Calculations on the reaction [C6H6N]* + Hf(MeCp)2Me2 → Me* + [C6H6N]Hf(MeCp)2Me (Hf(MeCp)2Me2 = dimethylbis(methylcyclopentadienyl)hafnium) at a full inhibitor layer of aniline (bound by aniline → C6H6N* + ½ H2; 5.4 per nm²), less one molecule per cell, on clean (111) surface of copper (1.48 nm² periodic slab model) with r2SCAN+rVV10 (remark: a surface atom is drawn up, over an unknown barrier; an inhibitor lifts off the surface, over an unknown barrier; an unconfirmed saddle) yield a Bader charge of the reacting Cu atom at the transition state of 0.36 e, a Bader charge of the reacting N atom at the transition state of -1.23 e, a Bader charge of the reacting Hf atom at the transition state of 2.09 e and a Bader charge of the reacting C atom at the transition state of -0.29 e.